Calculated properties

At the HSE06 level, Bi2Ga2Al2O9 in Pbam shows a theoretical band gap of 4.05 eV.
According to r2SCAN+rVV10, Rb₂TlGe₂Cl₇ in C2/m has a theoretical band gap of 1.78 eV.
At the HSE06 level, Sr₃Ga₃Ge₂TaO₁₄ in P321 shows a theoretical band gap of 5.38 eV.
According to HSE06, Sr₁₀CoFe₄Mo₅O₃₀ in P1 has a theoretical band gap of 0.91 eV.
According to r2SCAN+rVV10, RbNa₂BiCl₆ in R3 has a theoretical band gap of 4.44 eV.
At the HSE06 level, kesterite Ag₂ZnGeS₄ shows a theoretical band gap of 2.16 eV. Experiment gives Ag2ZnGeS4 (phase not stated) a band gap of 2.5 eV (powder).
At the HSE06 level, Cm₂Br₃ in C2/m shows a theoretical band gap of 1.11 eV.
At the HSE06 level, Cs₂KTl₃Cl₆ in C2/m shows a theoretical band gap of 4.49 eV.